Computed values

bulk BP (F-43m) in which 1.56% of the boron sites are occupied by carbon (impurity density 6.7×10²⁰ cm⁻³), periodic dopants in the neutral charge state, lattice vectors of the r2SCAN-relaxed undoped host, spin-orbit effects omitted by TASK on r²SCAN geometries (remark: not checked against measurements) -> unfolded-band spectral weight at kF 62 %, site-projected band weight on C (Fermi surface) 7.1 %, contribution of the replaced host atom to the band at the Fermi surface before doping 0.6 %
Si (Fd-3m) with Be on 1.56% of the Si sites (7.7×10²⁰ cm⁻³), periodic array of neutral dopants, at the undoped r2SCAN lattice, no spin-orbit coupling by LAK on r²SCAN geometries (remark: not checked against measurements) -> unfolded-band spectral weight at kF 68 %, site-projected band weight on Be (Fermi surface) 8.9 %, contribution of the replaced host atom to the band at the Fermi surface before doping 1.6 %